(10-11)-oriented CuO3RhZn surface (space group R3m) by r2SCAN (remark: may be polar) => surface energy γ 1.35 J m-2
AlGa2Zr (space group P4/mmm) by r2SCAN => calculated density 6.29 g/cm3, formation energy ΔE_cp relative to the most competing phases 75 meV atom⁻¹, energy of cohesion 4.22 eV per atom, electronic DOS g(E_F) 0.40 per eV per atom
(331)-oriented Fe2ScTa surface (space group Fm-3m) by r2SCAN => surface energy γ 2.24 J m-2
TlScO2 (space group R-3m) by r2SCAN => enthalpy of formation -2.55 eV per atom
BO4Pa (space group Amm2) by r2SCAN+rVV10 => enthalpy of formation -3.30 eV per atom
(010)-oriented OZnZr3 surface (space group Cmcm) by r2SCAN => WF 3.51 eV
(010)-oriented AgRa6S5 surface (space group Cmcm) by r2SCAN+rVV10 => surface energy γ 0.32 J m-2
ZnTa27WSi8N40 (space group P3m1) by r2SCAN => cell volume per atom 11.0 Å³/atom
Li2NiZnSb2 (space group I-42d), (101) surface by r2SCAN => r2SCAN E_ads(H2, molecular) -0.50 eV
(001)-oriented O4PtZn2 surface (space group P2_1/m) by r2SCAN => E_vac − E_VBM 5.73 eV
O8TeZr3 (space group P2_1/c) by r2SCAN => cell volume per atom 12.6 Å³/atom
LiScMg7Zn (space group P4/nmm) by r2SCAN (remark: the magnetic order is undecided) => net magnetization 0.07 μB per atom